crystal & symmetry & case & measured & method & calculated direct band gap [eV] \\
\hline
InAlO3 & R3c & +2% uniaxial strain along [1-100], other dimensions held & - & PW91 & 2.408 \\
Si2GeN4 & P1 & +1% uniaxial strain along [010], other dimensions held & - & PBEsol & 3.620 \\
Ga2AlBP4 & Pm & -3% biaxial strain in the (001) plane & - & HSE06@PBE & 1.383 \\
SnWO5 & Pmc2_1 & +3% biaxial strain in the (100) plane & - & HSE06 & 4.225 \\
Al4Te2SeS & P3m1 & +1.6% biaxial strain in the (0001) plane & - & PBE0@PBE & 2.223 \\
ZrSnN2Cl2 & - & nanosheet, -2% biaxial strain in its plane & - & PBEsol & 1.654 \\
hexagonal tungsten disilicide & - & +2% biaxial strain in the (11-20) plane, other dimensions held & - & HSE06 & 1.044 \\
rhombohedral K2Sn2O3 & R-3m & - & - & GW (G0W0@PBE) & 2.003 \\
ordered Mg0.5Zn0.5Se & R-3m & +2% uniaxial strain along [0001] & - & HSE06@PBE & 1.419 \\
α-alumina & R-3c & - & band gap = 8.8 eV (α (sapphire)) & optB88-vdW & 5.833 \\
LiC & Immm & +3% uniaxial strain along [001] & - & PBEsol0 & 5.249 \\
TiO2 & P3221 & -2.4% biaxial strain in the (11-20) plane & unstrained TiO2 (anatase, I41/amd): smallest direct gap = 3.5 eV & r2SCAN & 4.010 \\